We ran HSE06 on the point defect W_In in GaInO4Zn (R3m) (ordered model, charge +3) (remark: its small supercell probably lowers the symmetry) and found that its d(W–O) to the closest O atom is 1.88 Å, its W–O stretching force constant for the nearest O atom is 14.6 eV/Å², its distance from W to each of its 2nd to 3rd closest O neighbors is 1.91 Å, its radial force constant k_r between W and each of the 2nd to 3rd closest neighbouring O atoms is 10.9 eV/Å², its W–O distance (4th to 5th nearest O atoms) is 1.96 Å and its W–O stretching force constant for the 4th to 5th nearest O atoms is 6.0 eV/Å².
We ran HSE06 on W on Hf's site in monoclinic HfO2 (P21/c) (charge +2) and found that its d(W–O) to the closest O atom is 1.86 Å, its W–O stretching force constant for the nearest O atom is 16.8 eV/Å², its separation of tungsten from its 2nd nearest neighbouring oxygen atom is 1.89 Å, its radial W–O force constant k_r (2nd closest neighbouring O atom) is 11.3 eV/Å², its W–O distance (3rd nearest O atom) is 1.96 Å and its W–O stretching force constant for the 3rd nearest O atom is 8.6 eV/Å².